formula	theory	remark	result
the reaction CH3* → CH2* + H* on Si-terminated tetragonal MoSi2(112)	harmonic transition-state theory on r²SCAN+rVV10//rev-vdW-DF2	the same calculation in rev-vdW-DF2 missed its lab check on barriers; the surface itself rearranges	log10 k_fwd (s⁻¹) at 200 °C -2.6; log10 k_fwd (s⁻¹) at 300 °C 0.0; log10 k_fwd (s⁻¹) at 400 °C 1.8; log10 of the reverse rate constant in s⁻¹ at 300 °C, per site at unit coverages 3.7
acid dissociation equilibrium [Au(NH3)2(H2O)2]³⁺ ⇌ [Au(NH3)2(OH)(H2O)]²⁺ + H⁺ in water	DLPNO-CCSD(T)/CBS//B3LYP-D4 plus ωB97M-V/SMD solvation with no outer waters and a literature proton hydration energy	the same calculation in ωB97M-V/SMD missed its lab check; the method's mean absolute error on like measurements is 4.4 log units	acid dissociation exponent at 25 °C -12.6